When the O atom (of those within 4 Å) whose 1s level changes most at an O vacancy (charge +2) in melt-quenched amorphous InGaZnO4 (quench rate 270 K/ps) is calculated with DFT-r2SCAN (remark: such values missed their lab check; a learned potential made the glass; some sites aren't minima in HSE06; some sites include a lasting rearrangement of the glass), the size of the quadrupole coupling C_Q of ¹⁷O (mean over 32 sites) is 4.08 MHz, the size of the quadrupole coupling C_Q of ¹⁷O (lowest of 32 sites) is 0.88 MHz, the size of the quadrupole coupling C_Q of ¹⁷O (highest of 32 sites) is 7.14 MHz, the scatter (1σ) of the size of the quadrupole coupling C_Q of ¹⁷O (over 32 sites) is 1.77 MHz, the size of the quadrupole coupling C_Q of ¹⁷O (mean over the 4 sites where it's bonded to 2 In and 1 Ga) is 5.98 MHz and the size of the quadrupole coupling C_Q of ¹⁷O (mean over the 3 sites where it's bonded to 2 In and 2 Zn) is 2.31 MHz.
We ran LAK on r²SCAN geometries on a hydroxyl's O at interstitial H (charge -1; with two electrons trapped on metals) in a-In–Ga–Zn–O with cation ratio In:Ga:Zn = 2:1:1 (remark: such values missed their lab check; a learned potential made the glass; most sites may ionize in a larger cell; some sites aren't minima in HSE06; most sites include a lasting rearrangement of the glass; most sites are probably less stable than at charge +1) and found that its size of the quadrupole coupling C_Q of ¹⁷O (mean over 27 sites) is 5.51 MHz, its size of the quadrupole coupling C_Q of ¹⁷O (lowest of 27 sites) is 2.18 MHz, its size of the quadrupole coupling C_Q of ¹⁷O (highest of 27 sites) is 7.27 MHz, its scatter (1σ) of the size of the quadrupole coupling C_Q of ¹⁷O (over 27 sites) is 1.14 MHz, its size of the quadrupole coupling C_Q of ¹⁷O (mean over the 5 sites where it's bonded to 2 In and 1 Zn) is 5.92 MHz and its size of the quadrupole coupling C_Q of ¹⁷O (mean over the 6 sites where it's bonded to 3 In) is 5.36 MHz.